Crystal  Case  Functional  Remark  Quadrupole coupling C_Q of ¹¹⁵In [MHz]  Field-gradient asymmetry η
amorphous InGaZnO4 (cooled at 270 K/ps)  In atom (bonded to 6 O at 2.14 to 2.30 Å), defect-free, quenched sample 7  r²SCAN  such values missed their lab check, which had only other elements; a learned potential made the glass  -135  0.33